DFT results

When Ru<sub>In</sub> in InSb-I is calculated with r2SCAN+rVV10 with HSE06 band edges (remark: an unsure finite-size correction; spin-orbit coupling matters here, and is left out; less sure for a partly filled d or f shell; this method missed its lab check), the transition level above valence band (+1/0) is 0.32 eV and the transition level below conduction band (+1/0) is 0.04 eV.
When P-doped puckered SnSe monolayer, P on the Se sublattice, free-standing is calculated with HSE06 (remark: depends on the cell's size; such values missed their lab check), the transition level above valence band (+1/0) is 0.25 eV, the transition level below conduction band (+1/0) is 1.35 eV and the transition level relative to the vacuum level (+1/0) is -4.52 eV.
When interstitial Ni in MgO (Fm-3m) is calculated with HSE06 (remark: a lower state may be missing; less sure for a partly filled d or f shell; the host's gap may be too narrow; this method missed its lab check), the transition level above valence band (+2/+1) is 1.94 eV, the transition level below conduction band (+2/+1) is 4.59 eV, the transition level above valence band (+1/0) is 4.27 eV and the transition level below conduction band (+1/0) is 2.27 eV.
When Na<sub>B</sub> in zinc-blende BP (F-43m, no. 216) is calculated with G0W0@r2SCAN + r2SCAN relaxation energies (remark: a charge may not be stable; not converged with the cell's size; not checked against measurements), the transition level above valence band (+2/+1) is 0.05 eV and the transition level above valence band (-1/-2) is 2.02 eV.
We ran rev-vdW-DF2 on Mo–Te divacancy in freestanding monolayer 2H-MoTe<sub>2</sub> (remark: such values missed their lab check) and found that its transition level above valence band (-1/-2) is 1.29 eV, its transition level below conduction band (-1/-2) is -0.18 eV and its transition level relative to the vacuum level (-1/-2) is -3.79 eV.
We ran dielectric-dependent range-separated hybrid r2SCAN on Au adsorbed on free-standing monolayer 1T-PtSe<sub>2</sub> (remark: such values missed their lab check) and found that its transition level above valence band (+1/0) is 0.90 eV, its transition level below conduction band (+1/0) is 1.57 eV and its transition level relative to the vacuum level (+1/0) is -5.54 eV.
We ran r2SCAN with HSE06 band edges + a hydrogenic model with r2SCAN's band mass on Sn<sub>Zn</sub> in Ga1 In1 O4 Zn1 (R3m, no. 160) (remark: the host's gap may be too narrow) and found that its transition level above valence band (+2/+1) is 2.92 eV, its transition level below conduction band (+2/+1) is 0.11 eV, its transition level above valence band (+1/0) is 3.00 eV and its transition level below conduction band (+1/0) is 0.03 eV.
We ran HSE06 on Al on Sn's site in rutile SnO2 (P42/mnm) (remark: a charge may not be stable; the carriers may be the host's own; the host's gap may be too narrow; not checked against measurements) and found that its transition level above valence band (+2/+1) is 0.27 eV, its transition level below conduction band (+2/+1) is 2.59 eV, its transition level above valence band (+1/0) is 0.58 eV and its transition level below conduction band (+1/0) is 2.28 eV.